V5CuOs4 (#123) was studied in PBEsol, where its bulk modulus K equals 281 GPa.
Within PBEsol+D3(BJ), NaClF (#139) ((110) in-plane biaxial strain of +1.6%) is found to have an effective mass of electrons of 1.03 m₀.
Within PBEsol, ZnCN2 (#194) is found to have a length of lattice vector a of 3.225 angstrom, a c lattice constant of 9.346 angstrom, a calculated density of 4.157 g/cc and an avg. NN distance r_NN of 1.466 angstrom.
Within PBEsol, ordered SnSe0.5S1.5 (#26) is found to have a reflectance R at λ = 589 nm of 45.55 %, a refractive index at 589 nm of 3.878, an Im(ñ) at 589 nm of 2.167, a refractive index at 193 nm of 1.309 and an Im(ñ) at 193 nm of 2.072.
ordered Ta3Al0.5Ga0.5 (#115) was studied in MS-PBEl (remark: doubtful: it includes the strain energy of another functional's geometry), where its formation energy from the elements equals -0.12 eV/atom.
CaB2Se4 (#66) was studied in MACE-MPA-0 (machine-learned potential), where its bulk modulus K equals 39 GPa.
Within r2SCAN+D3(BJ)-ATM+SOC, MgCdGe (F-43m) (+1.5% uniaxial strain along [111]) is found to have a strain energy of 1.475 meV/atom and an applied uniaxial stress (σ > 0 for tension) of 1.457 GPa.
Within MACE-MPA-0 (machine-learned potential), TaWMo2C4 (#156) ((0001) biaxial strain, ε_∥ = +2%, ε_⊥ = 0) is found to have a strain energy of 21.59 meV/atom and a mean in-plane stress σ_∥ (positive = tensile) of 15.60 GPa.
FeNi2Co9N3 (P-3m1) was studied in PBEsol, where its N(E) within ~0.4 eV of E_F equals 1.126 states/eV per atom, its DOS spin polarization near E_F equals -59.95 % and its max. atomic spin moment m_s equals 3.008 μB.
cubic K2SiF6 (#225) was studied in r2SCAN, where its effective mass of electrons equals 0.56 m₀.
Li2O (Pnma) was studied in r2SCAN, where its direction-averaged hole mass m_h (harmonic mean) equals 1.560 m₀.
Within PBEsol+U, BaNiO2 (#152) (up-up-down magnetic order) (remark: doubtful) is found to have a total energy relative to the ferromagnetically initialised calculation of -16.78 meV per Ni atom.